{"formula": "BNH₂Br₂", "sg": "Cmc2₁", "xc": "r²SCAN+rVV10", "electrons per atom (filled shells, Br 4p)": 5.2, "band centre from the valence band top (filled shells, Br 4p) [eV]": -1.58}
{"formula": "TlAc2PuO8", "sg": "P2/m", "xc": "DFT-r2SCAN", "electrons per atom (filled shells, O 2p)": 4.6, "band centre from the valence band top (filled shells, O 2p) [eV]": -2.06}
{"formula": "Mo₂YbKO₈", "sg": "Pbcn", "xc": "DFT-r2SCAN", "electrons per atom (filled shells, Mo 4d)": 3.4, "band centre from the valence band top (filled shells, Mo 4d) [eV]": -4.00, "electrons per atom (filled shells, O 2p)": 4.8, "band centre from the valence band top (filled shells, O 2p) [eV]": -2.28}
{"formula": "monoclinic bismuth chromite", "xc": "r²SCAN+U", "electrons per atom (filled shells, O 2p)": 5.0, "band centre from the valence band top (filled shells, O 2p) [eV]": -3.44}
{"formula": "TcCs₂I₄Br₂", "sg": "C2/m", "xc": "r²SCAN+rVV10", "electrons per atom (filled shells, Br 4p)": 5.4, "band centre from the valence band top (filled shells, Br 4p) [eV]": -2.19}
{"formula": "MnAg₂GeS₄", "sg": "Pna2₁", "xc": "DFT-r2SCAN", "electrons per atom (filled shells, Ag 4d)": 9.8, "band centre from the valence band top (filled shells, Ag 4d) [eV]": -3.05, "electrons per atom (filled shells, Mn 3d)": 5.3, "band centre from the valence band top (filled shells, Mn 3d) [eV]": -2.70, "electrons per atom (filled shells, Ge 4s)": 1.2, "band centre from the valence band top (filled shells, Ge 4s) [eV]": -10.58}
{"formula": "Ga₂La₂Ca", "sg": "P4/mbm", "xc": "DFT-r2SCAN", "electrons per atom (filled shells, La 5d)": 2.2, "band centre from the Fermi level (filled shells, La 5d) [eV]": -1.21, "electrons per atom (filled shells, La 4f)": 0.1, "band centre from the Fermi level (filled shells, La 4f) [eV]": -0.66, "electrons per atom (filled shells, Ga 4s)": 1.2, "band centre from the Fermi level (filled shells, Ga 4s) [eV]": -5.57}
{"formula": "InZnBa₃", "sg": "P2₁/c", "xc": "DFT-r2SCAN", "electrons per atom (filled shells, Ba 5p)": 6.0, "band centre from the Fermi level (filled shells, Ba 5p) [eV]": -14.47, "electrons per atom (filled shells, Zn 3d)": 10, "band centre from the Fermi level (filled shells, Zn 3d) [eV]": -7.28, "electrons per atom (filled shells, In 5s)": 1.6, "band centre from the Fermi level (filled shells, In 5s) [eV]": -5.04}
{"formula": "La2TiVS6", "sg": "P21/c", "xc": "DFT-r2SCAN", "electrons per atom (filled shells, La 5d)": 1.7, "electrons per atom (filled shells, La 4f)": 0.2, "band centre from the valence band top (filled shells, La 4f) [eV]": -2.39, "electrons per atom (filled shells, Ti 3d)": 2.6, "band centre from the valence band top (filled shells, Ti 3d) [eV]": -3.58, "electrons per atom (filled shells, V 3d)": 3.7}
{"formula": "SnLaGe", "sg": "Cmcm", "xc": "DFT-r2SCAN", "electrons per atom (filled shells, La 5d)": 2.1, "band centre from the Fermi level (filled shells, La 5d) [eV]": -2.24, "electrons per atom (filled shells, La 4f)": 0.2, "band centre from the Fermi level (filled shells, La 4f) [eV]": -1.56, "electrons per atom (filled shells, Sn 5s)": 1.5, "band centre from the Fermi level (filled shells, Sn 5s) [eV]": -6.90}
{"formula": "Ga₅IrSc₂", "sg": "I4/mmm", "xc": "DFT-r2SCAN", "electrons per atom (filled shells, Ga 4p)": 2.1, "band centre from the Fermi level (filled shells, Ga 4p) [eV]": -3.84}
{"formula": "EuAg4In8", "sg": "I4/mmm", "xc": "DFT-r2SCAN", "electrons per atom (filled shells, In 5s)": 1.2, "band centre from the Fermi level (filled shells, In 5s) [eV]": -5.57, "electrons per atom (filled shells, In 5p)": 2.1, "band centre from the Fermi level (filled shells, In 5p) [eV]": -3.56}
{"formula": "Ni₄Nb₃Ge₄", "sg": "Immm", "xc": "DFT-r2SCAN", "electrons per atom (filled shells, Ge 4p)": 3.0, "band centre from the Fermi level (filled shells, Ge 4p) [eV]": -4.23}
{"formula": "C₂₀H₂₂CuN₄O₈", "sg": "P-1", "xc": "r²SCAN+rVV10", "electrons per atom (filled shells, C 2p)": 2.7, "band centre from the valence band top (filled shells, C 2p) [eV]": -5.37, "electrons per atom (filled shells, O 2p)": 4.9, "band centre from the valence band top (filled shells, O 2p) [eV]": -4.09}
{"formula": "C₁₂H₈AgN₃O₅", "sg": "P-1", "xc": "r²SCAN+rVV10", "electrons per atom (filled shells, Ag 4d)": 9.9, "band centre from the valence band top (filled shells, Ag 4d) [eV]": -1.92, "electrons per atom (filled shells, C 2p)": 2.6, "band centre from the valence band top (filled shells, C 2p) [eV]": -5.60, "electrons per atom (filled shells, O 2p)": 4.4, "band centre from the valence band top (filled shells, O 2p) [eV]": -4.54}
{"formula": "Pd₃Ca₂O₈", "sg": "C2/m", "xc": "DFT-r2SCAN", "electrons per atom (filled shells, Pd 4d)": 7.8, "band centre from the valence band top (filled shells, Pd 4d) [eV]": -3.80, "electrons per atom (filled shells, O 2p)": 4.9, "band centre from the valence band top (filled shells, O 2p) [eV]": -2.94}